Calculated properties

According to MACE-MPA-0 (machine-learned potential), an Ag-on-Cu substitution (Ag_Cu) in Cu3Au-type Cu3Pt (1 out of 24) has a substitution energy of 0.53 eV.
At the BLYP+D3 level, I substituting for S in CdZnSSe [P3m1] (1 in 9) (remark: doubtful: it includes the strain energy of another functional's geometry) shows a substitution energy of 1.40 eV.